Simulation summary

* SiBrI adsorbed on Si-terminated TaSi2(10-12): r2SCAN+rVV10//rev-vdW-DF2 (remark: the same calculation in rev-vdW-DF2 missed its lab check; some starts fell apart, so it may be short-lived) formation energy referenced to gas-phase HBr, SiH4, HI and H2 -2.35 eV
* MoO2(C2H5)F* on Mo(110): rev-vdW-DF2 (remark: this method missed its lab check; some starts fell apart, so it may be short-lived) E_form (ref. Mo(s), CH4(g), HF(g), H2O(g), H2(g)) -2.54 eV
* Co(tmeda)Cl adsorbed on Al/Co-terminated CoAl(110), tmeda: tetramethylethylenediamine: optB88-vdW//rev-vdW-DF2 (remark: the same calculation in rev-vdW-DF2 missed its lab check; some starts fell apart, so it may be short-lived) E_form (ref. Co(s), CH4(g), NH3(g), HCl(g), H2(g)) 3.41 eV
* CH3CHC* on Rh(211): RPBE//rev-vdW-DF2 (remark: the same calculation in rev-vdW-DF2 missed its lab check) formation energy relative to CH4(g) and H2(g) 3.09 eV